First-principles data

| compound | symmetry | system | theory | remark | result |
|---|---|---|---|---|---|
| Bi3SbS6 | Cmc21 | - | r²SCAN | - | ΔHf -0.32 eV/atom |
| Zn2Cu3NiSe8 | Imm2 | - | TM | doubtful: it includes the strain energy of another functional's geometry | ΔHf -0.08 eV/atom |
| TiNi2Al5 | I4/mmm, no. 139 | neutral V_Al (13-fold site), 32 atoms per supercell, pure elements as reference | r²SCAN | - | defect formation energy 2.66 eV |
| In3AlN4 | Pc | - | r²SCANh | - | calculated largest energy gap near the Fermi level 1.445 eV; calculated electronic gap between occupied and empty levels 1.445 eV |
| SrMgCu2Zn2 | P-3m1, no. 164 | (11-20) facet, film thickness 8.6 Å | GGA-PBEsol | - | work function 3.62 eV |
| Ti6Nb3FeCo2 | Cmmm, no. 65 | - | PET-OMat-S (machine-learned potential) | - | ΔHf -0.17 eV/atom |
| TaNb7 | I4/mmm | (100) surface, 4.6 Å film | MACE-MPA-0 (machine-learned potential) | - | surface formation energy 2.04 J/m² |
| MgZrPdAg | F-43m, no. 216 | (110) facet, film thickness 13.9 Å | HSE | - | calculated band gap 0.00 eV |
| Sc4GaC2Bi | P-6m2 | (11-20) surface, 8.4 Å film | r²SCAN | - | D(E) averaged from about 0.2 eV below to about 0.2 eV above EF 0.324 states/eV per atom |
| L12 TiPd3 | Pm-3m | Ta substituting for Ti, 1 in 8 | r²SCAN | doubtful | D(E) averaged from about 0.4 eV below to about 0.4 eV above EF 0.996 states/eV per atom |
| Co | - | (0001) film, about 10 Å thick, with Rh for the outermost Co | HISS | - | D(E) averaged from about 0.2 eV below to about 0.2 eV above EF 0.280 states/eV per atom; spin polarization near the Fermi level -13.59 %; maximum atom-resolved spin moment 2.061 μB |
| ZrSnS2Se2 | Cm, no. 8 | Ta_Sn (5-fold site), 1 of 4 replaced | BEEF-vdW | doubtful: it includes the strain energy of another functional's geometry | energy of substitution -1.74 eV |
| La2InGe | Amm2, no. 38 | neutral V_Ge, supercell size: 28 atoms | HSE | - | D(E) averaged from about 0.4 eV below to about 0.4 eV above EF 0.784 states/eV per atom |
| Mg2Cd2Zn3S7 | P1 | neutral Zn-on-Cd antisite (site 2 of 2), 28-atom cell, from the pure elements | r²SCAN | - | defect formation energy -0.30 eV |
| MnFe6Ni7 | P4/mmm, no. 123 | Au_Ni (site 2 of 4), 7.14% Au doping | GGA-PBEsol | - | D(E) averaged from about 0.4 eV below to about 0.4 eV above EF 0.910 states/eV per atom; spin polarization near the Fermi level -11.17 %; net μ_spin per cell 41.62 μB; maximum atom-resolved spin moment 2.641 μB |
| Ti7C2N5 | R-3m, no. 166 | - | GGA-PBEsol | - | compression modulus 291 GPa |